Calculated properties

According to ωB97M-V/SMD//B3LYP-D4, aqueous-phase scission of the tin–oxygen bond in Sn(OH)3-OSn(OH)3 (a molecular model for SnO2) by the OH⁻ ion (hydrolysis in 1 M etchant with 3 extra explicit solvent waters) (remark: this method missed its lab check; the metal has fewer neighbors than in many solids, so may react far more easily than its film; the metal may hold too few waters; ωB97M-V's barriers on metals are below measured ones; forms with a further bridge, which can be much lower, were left out) has a Gibbs free energy barrier at 25 °C (largest rise from the reactants or any preceding minimum) of 45.2 kJ/mol.

According to DD-PBE0 on HSE06 geometries, the sulfur–tin complex (S_O–Sn_Si) in α-quartz silica (space group P3_221, No. 154) (charge +1, spin 1/2, about C1 symmetry, nucleus: O with 2 Si at 1.61 to 1.62 Å, 2.99 Å from the atom with the most spin) has a ¹⁷O Fermi contact term of -5.69 MHz, an anisotropic part b of the ¹⁷O hyperfine interaction (A∥ = a_iso + 2b) of -2.11 MHz, a ¹⁷O quadrupole coupling constant of -5.52 MHz and a local spin population from Voronoi analysis of 0.012 electrons.

According to rev-vdW-DF2, the band of the umbrella of CH3 bonded to Si (2 modes per cell) at the reacting site after the step O-H* + O-SiMe2(NMe2)* → (O)2SiMe2* + HNMe2 (earlier: SiMe2(NMe2)2 binds at O-H and loses NMe2 as HNMe2) on a-InGaZnO4 with 6.9 surface OH sites per nm² (supercell cross-section 1.2 nm²) (remark: not checked against measurements; one small patch, and a learned potential made the glass; the product may have lower forms) has a surface-normal component of the infrared intensity per cell of 27 km/mol.

According to rev-vdW-DF2//r²SCAN+rVV10, the ligand transfer F* + CCl4 → Cl* + CFCl3, which hands Cl to a top Hf atom (originally bonded to 6 F) on (100) HfF4 (1.52 nm^2 surface supercell) (remark: not checked against measurements) has a ΔE of the deepest bound state found vs. the separated reactants of -0.27 eV and an E(separated products) − E(most strongly bound state found) of 0.35 eV.

At the LAK on r²SCAN geometries level, an O atom (bonded to 3 In; 3.34 Å from the defect) at an O vacancy holding two H (charge 0; as two H on metals; the missing O was bonded to 3 In; nearest metals In at 1.8 Å, In at 2.3 Å, In at 2.4 Å, In at 3.1 Å and In at 3.3 Å) in amorphous In-Zn oxide (In:Zn = 5:1) (remark: such values missed their lab check; a learned potential made the glass) shows a C_Q (e²qQ/h) of ¹⁷O of 4.41 MHz.

According to r²SCAN+rVV10, the reaction Zn-O + H2 → Zn-H + H-O of one molecule with one Zn-O bond in amorphous ZnSnO3 (at one 2.07 Å bond picked for a low transition state, with the attacked Zn bonded to 4 O, and the leaving O to 3 Zn and 1 Sn at angles of 97°, 111° and 125° to the bond) (remark: this method missed its lab check on reaction energies; a learned potential made the glass; the search is unsure in glasses with a metal; reducing the cations instead may be far more favourable; includes a lasting rearrangement of the glass) has a G(products) − G(reactants) at 25 °C with each gas at 1 bar of 1.07 eV, a G(products) − G(reactants) at 400 °C with each gas at 1 bar of 1.57 eV and a G(products) − G(reactants) at 900 °C with each gas at 1 bar of 2.25 eV.

At the DFT (PBEsol) level, hexagonal germanium nitride (Ge3N4) (space group P6_3/m, No. 176) (β-Si3N4-type phase, (0001)[-12-10] slip system, shear with all other strains free to relax) shows a Cauchy shear stress τ under 1.4% shear deformation of 0.93 GPa, a Cauchy shear stress τ under 3.5% shear deformation of 2.29 GPa, a Cauchy shear stress τ under 7% shear deformation of 4.51 GPa, a Cauchy shear stress τ under 10.5% shear deformation of 6.62 GPa, a Cauchy shear stress τ under 14% shear deformation of 8.62 GPa and a Cauchy shear stress τ under 17.5% shear deformation of 10.5 GPa.

According to rev-vdW-DF2, the CO2 adsorbate on the Si/Ti-terminated Ti5Si3(0001) facet (remark: the program warned about an electronic state) has a ΔZPVE on adsorption of 0 eV, a sum of net atomic Bader charges over the adsorbate of -1.22 e, a ΔWF on adsorption, 1.44 nm² per adsorbate of 0.38 eV and a highest harmonic vibrational frequency of the adsorbate of 1497 cm-1.

According to r²SCAN molecular dynamics, the W primary knock-on atom (PKA) in tungsten diselenide (WSe2) (2H stacking, 6 Se nearest neighbours, 0 K, 150-atom cell with r2SCAN+rVV10 lattice parameters, initial velocity roughly 3° from [-1010], at 38° to a bond, line of flight passing 1.6 Å from the W atom 2.9 Å ahead) has a highest kinetic energy reached by any atom except the primary knock-on atom after a recoil of 6.91 eV of 1.4 eV, a highest kinetic energy reached by any atom except the primary knock-on atom after a recoil of 11.9 eV of 3.2 eV, a highest kinetic energy reached by any atom except the primary knock-on atom after a recoil of 17.2 eV of 4.6 eV, a highest kinetic energy reached by any atom except the primary knock-on atom after a recoil of 20.6 eV of 5.0 eV, a highest kinetic energy reached by any atom except the primary knock-on atom after a recoil of 24.8 eV of 5.7 eV and a highest kinetic energy reached by any atom except the primary knock-on atom after a recoil of 29.7 eV of 6.7 eV.

At the DFT (r2SCAN) level, Cl transport along the coincidence interface of Mo(110) with TaN(0001) of WC type, Ta-terminated (15:14 surface unit cells, twist angle 0.4°, in-plane strain in TaN of 1.4% and -0.7%) (remark: this method missed its lab check; an idealized interface) shows a total activation energy for diffusion along [-111] of 3.22 eV, a total activation energy for diffusion along [1-12] of 3.14 eV, an activation energy difference relative to bulk diffusion, along the easiest direction of 0.07 eV and a lowest grain-boundary diffusion activation energy relative to bulk, including the segregation energy of -0.59 eV.

According to DFT (r2SCAN), H trapped at a vacancy of Si in NbSi2 (space group P6222) (H next to 1 Si and 1 Nb) (remark: rough, from a coarse k-mesh) has a defect relaxation volume of -0.6 Å3.

According to LC-ωPBE-D3(BJ)/SMD//B3LYP-D4, the aqueous cleavage of the Si-Ge bond of Si(OH)2-Ge on an edge of a ten-atom cage cut from silicon and capped with H, as on a (100) face, with Si elsewhere (a cluster model of SiGe) by OH⁻ (with 3 extra explicit water molecules and 1 M etchant, via an associative route) (remark: this method missed its lab check) has a Gibbs free energy of the reactant complex relative to the separated reactants at 25 °C of -20.4 kJ/mol, a Gibbs energy of activation Δ‡G for TS1 measured from the isolated reactants (formation of the Si-O bond, 25 °C) of 45.9 kJ/mol, a Gibbs free energy of the first intermediate (adduct) relative to the separated reactants at 25 °C of 8.5 kJ/mol, a relative Gibbs energy ΔG of INT2 (bond cleaved, incoming group bound to the central atom, 25 °C, separated reactants as zero) of -31.3 kJ/mol, a TS3 free energy referenced to the free reactants (H transfer, 25 °C) of -10.3 kJ/mol and a G(product complex) − G(separated reactants) at 25 °C of -79.7 kJ/mol.

According to ωB97M-V/SMD//B3LYP-D4 with no outer waters, the aqueous [Hg(C2H7NO)(OH)]⁺ ion (distorted T-shaped, singlet, ligand bound by 1 alcohol OH and 1 amine N, protonated at coordinated alcohol O; ligand, in any protonation state: ethanolamine) has an E(HOMO) of -10.786 eV, an orbital energy of the possibly diffuse LUMO of 0.273 eV, a ΔE_solv (continuum model) of -321.0 kJ/mol and a dipole moment (origin at the center of mass) of 10.66 D.

According to HSE06 on r²SCAN geometries, an In atom (with a share of the trapped electrons; neighbours O at 2.04, 2.10, 2.29 and 2.36 Å; nearest metal In at 2.66 Å; 2.27 Å from the defect) at an O vacancy (charge 0; the missing O was bonded to 3 In; nearest metals In at 1.5 Å, In at 2.3 Å, In at 2.8 Å, In at 3.8 Å and In at 3.9 Å) in amorphous InGaZnO_x (In/Ga/Zn molar ratio 4/1/1) (remark: such values missed their lab check, which had only other elements; a learned potential made the glass; includes a lasting rearrangement of the glass) has a ¹¹⁵In C_Q of 272 MHz and an EFG tensor asymmetry of 0.53.

According to DFT (r2SCAN), Y:HfO2 in the antipolar Pbca phase, 12.5 cation% Y, with compensating V_O on 3.12% of O sites (in-plane cell vectors of the polar phase's (001) plane scaled by +2% biaxial strain, own orientation of lowest energy, one special quasi-random Hf28Y4O62 cell) (remark: not checked against measurements) has a shortest edge length of the pseudo-cubic unit cell of 4.996 Å, an intermediate-length cell edge in the pseudocubic setting of 5.170 Å and a longest pseudocubic lattice constant of 5.367 Å.

At the hybrid DFT (HSE06) level, a substitutional copper impurity at the tin site in rutile tin dioxide (charge 0, spin 3/2, about C2v symmetry, nucleus: Sn with 6 O at 2.05 to 2.09 Å, 3.15 Å from the atom with the most spin, mean of 2 alike) (remark: the ground state is unsure; the isotropic part lacks core polarization) shows a Fermi contact term of the ¹¹⁹Sn hyperfine interaction of 71.9 MHz and an A_dip(¹¹⁹Sn) (A∥ = A_iso + 2A_dip) of -1.13 MHz.